Calculated properties

We ran r2SCAN+rVV10 on ErCaCsBr6 in P312, #149 and found that its mean atomic volume is 40.2 Å3/atom.
We ran r2SCAN+rVV10 on In2Sn2Bi in I4/mmm (remark: metallic, and in good metals electrons carry most of the heat) and found that its bulk modulus divided by modulus of rigidity is 6.20, its longitudinal acoustic velocity is 2.67 km s⁻¹, its shear wave velocity is 0.97 km s⁻¹, its Debye sound velocity vD is 1.10 km s⁻¹, its Debye temperature is 109 K and its amorphous limit of the lattice thermal conductivity is 0.28 W/m-K.
When Ti3MoB4 in Pm is calculated with r²SCAN, the average partial charge on titanium by Bader partitioning is 1.40 e, the average partial charge on molybdenum by Bader partitioning is 0.44 e and the average partial charge on boron by Bader partitioning is -1.16 e.
When Fe3LaCa2O8 in Pmc21, #26 is calculated with HSE, the largest absolute integrated magnetization in any Fe atomic sphere is 3.93 μ_B and the largest absolute integrated magnetization in any O atomic sphere is 0.12 μ_B.